formula  symmetry  functional  remark  net magnetic moment μ [μB per atom]
NaLiNdCuOSeS  Pmmn  r2SCAN+rVV10  4f moments left out  0.00
Ba2GeN2  P4_2/mbc  r2SCAN  -  0.00
CsLaIr4Si4 (cesium lanthanum iridium silicide)  P4/nmm  r2SCAN  -  0.00
ZnHfO3  R-3  HSE06+D3  -  0.00
LiCd2AlTe4 (lithium cadmium aluminum telluride)  Pmn2_1  HSE06+D3  -  0.00
Ag7F42Mn6Po  P-1  r2SCAN+U  -  0.00
LaBi2 intermetallic  Cmce  r2SCAN+rVV10  -  0.00
ordered Zr0.75Ti0.25C  R-3m  r2SCAN  -  0.00
ScCo2Si (scandium cobalt silicide)  Fm-3m  r2SCAN  -  0.00
AlGeMgO6Y  C2  r2SCAN  -  0.00
FeO3Sb  P2_1/c  r2SCAN+U  -  0.00
As2BeO6  P4_2/mnm  r2SCAN  -  0.00